Simulation summary

r2SCAN+rVV10 on r2SCAN geometries gives one impact of a neutral 50 eV Ar atom on tetragonal α-cristobalite SiO2(101) with single silanols (4.9 per square nanometre) and 2.5 added HF per square nanometre (normal incidence, impact line 1.30 Å from an O atom 1.1 Å below the top and 0.26 Å from a Si atom 2.1 Å below the top, slab at 0 K) (remark: not checked against measurements; a longer run might end differently; one trajectory, not a mean) a lasting energy change (of the relaxed slab and whatever left it, at rest, over the untouched slab and the free projectile) of 4.77 eV.
RPBE on r2SCAN geometries predicts that one impact of a neutral 25 eV Ne atom on rearranged form of amorphous Si3N4 with F and NH (incident along the normal, aimed at a point 0.1 Å from the highest Si atom, on a line that passes 0.69 Å from F 0.6 Å above the top and 0.10 Å from Si 0.8 Å below the top, slab at 0 K) (remark: not checked against measurements; one trajectory, not a mean; a learned potential made the glass) has a lasting energy change (of the relaxed slab and whatever left it, at rest, over the untouched slab and the free projectile) of 4.00 eV.
RPBE on r2SCAN geometries predicts that one impact of a neutral 50 eV Ar atom on dimerized Si(100) (2×1) with a single F chemisorbed on every dimer atom (incident at 75° from the normal, on a line that passes 0.63 Å from F 1.5 Å above the top and 1.83 Å from F 1.5 Å above the top, slab at 0 K) (remark: not checked against measurements; an atom too slow to escape was removed all the same; one trajectory, not a mean) has a lasting energy change (of the relaxed slab and whatever left it, at rest, over the untouched slab and the free projectile) of 8.10 eV.